First-principles data

| Compound | Theory | Shortest adsorbate-to-substrate I–Co bond distance [Å] | d(I–H) in the adsorbate [Å] |
|---|---|---|---|
| HI adsorbed on Co/Si-terminated CoSi(100) | rev-vdW-DF2 | 2.56 | 1.66 |